[RPBE] Zr2Si (I4/mcm), Si vacancy (remark: the same calculation in r2SCAN missed its lab check on diffusion in compounds; a lower path may exist): basal-plane migration energy = 5.27 eV, activation energy for diffusion in the basal plane (formation + migration), stoichiometric crystal at 300 °C = 7.57 eV
[r2SCAN] 4H-SiC (P63mc), Zn migration by the interstitial mechanism, path: the lowest for long-range travel within one plane, charge +2 (remark: not checked against measurements): activation barrier for hopping = 1.34 eV, migration volume (positive if pressure raises the barrier) = 1.1 Å³, dE_m/dε for in-plane biaxial strain, (001) plane (ε > 0 in tension) = 93 meV/%, minimum strain derivative of the migration barrier over orientations, uniaxial stress along [100] (tensile strain positive) = 20 meV/%, upper limit over orientations of the slope of hopping barrier versus tensile strain, uniaxial loading along [100] = 67 meV/%
[PBEsol] Zr monovacancy on the mixed Al–Zr termination of P6/mmm Zr₄Al₃(10-11), most stable of the surface-atom displacements tried in the original surface cell (remark: the same calculation in r2SCAN missed its lab check on pure metals' adatoms; a lower path may exist): diffusion barrier E_m perpendicular to [010] = 2.06 eV, total activation energy of diffusion (E_form + E_mig), direction perpendicular to [010], stoichiometric crystal at 300 °C = 2.89 eV
[r2SCAN] hexagonal NbN (P-6m2), ruthenium diffusing interstitially (remark: not checked against measurements): E_m in the (001) plane = 1.74 eV, 3D migration barrier = 2.40 eV, dissolution energy of Ru at the rate-limiting saddle point (reference: bulk ruthenium) = 12.22 eV
[RPBE] diffusion of the Al vacancy along the coincidence interface of Al3Sc(111) with N-terminated WC-type TaN(0001), near-coincidence 1:4 cell, rotated through 0°, TaN layer under -1.6% and -1.6% in-plane strain (remark: the same calculation in r2SCAN missed its lab check; an idealized interface): migration barrier E_m, [10-1] direction = 0.99 eV, migration barrier E_m, [-12-1] direction = 0.99 eV, lowest-direction migration energy relative to bulk = 0.09 eV, migration barrier in the easiest direction minus the bulk's, plus the segregation energy = -0.72 eV
[PBEsol] tetragonal Pt₂Si (I4/mmm), missing platinum atom (remark: the same calculation in r2SCAN missed its lab check on diffusion in compounds): basal-plane migration energy = 1.30 eV, activation energy for diffusion in the basal plane (formation + migration), stoichiometric crystal at 300 °C = 2.59 eV, migration energy E_m (∥ c) = 1.84 eV, E_a of diffusion along [001], formation energy included, stoichiometric material at 300 °C = 3.13 eV
[HSE06 on r²SCAN geometries] cubic HfN (Fm-3m), vacancy-mediated silicon diffusion, Hf-site substitutional–vacancy pair, vacancy also on the Hf site (remark: not checked against measurements; a hybrid on so coarse a k-mesh is unreliable in a metal; activation energies built on it missed their lab check): 3D migration barrier = 4.13 eV
[HSE06] monoclinic Ga₂O₃, migration of the N_O–v_O pair, path: the lowest for long-range travel along one line, charge +1 (remark: not checked against measurements): activation barrier for hopping = 2.38 eV
[RPBE on r²SCAN geometries] hexagonal Ti (P6₃/mmc), cobalt diffusing interstitially (remark: not checked against measurements; a lower path may be missing; activation energies built on it missed their lab check): activation energy for migration in the [001] direction = 0.05 eV, upper limit on the migration energy for diffusion in all three dimensions = 0.20 eV
[optB86b-vdW on r²SCAN geometries] cubic TaC (Fm-3m), vacancy-mediated silver diffusion, Ta-site substitutional–vacancy pair, vacancy also on the Ta site (remark: not checked against measurements; activation energies built on it missed their lab check): 3D migration barrier = 4.51 eV, energy of the highest solute–vacancy exchange transition state above the lowest-energy solute–vacancy pair = 0.67 eV
[r2SCAN] NiAl (Pm-3m), Sn migration by the vacancy mechanism, on Al's site, paired with a vacancy of Al (remark: not checked against measurements; an upper bound; activation energies built on it missed their lab check): 3D migration barrier = 2.34 eV, energy of the highest solute–vacancy exchange transition state above the lowest-energy solute–vacancy pair = 1.77 eV
[DD-r²SCAN] cubic Cu₂O (Pn-3m), hydrogen diffusing interstitially, path: the lowest for long-range travel, charge +1 (remark: not checked against measurements): activation barrier for hopping = 0.23 eV, migration volume (positive if pressure raises the barrier) = 1.4 Å³, strain derivative of the migration barrier for biaxial strain in the (001) plane (tensile positive), minimum over orientations = -10 meV/%, biaxial strain sensitivity of the activation energy for migration, (001) plane, tension positive, signed maximum over orientations = 1 meV/%, minimum strain derivative of the migration barrier over orientations, uniaxial stress along [110] (tensile strain positive) = -6 meV/%, upper limit over orientations of the slope of hopping barrier versus tensile strain, uniaxial loading along [110] = 0 meV/%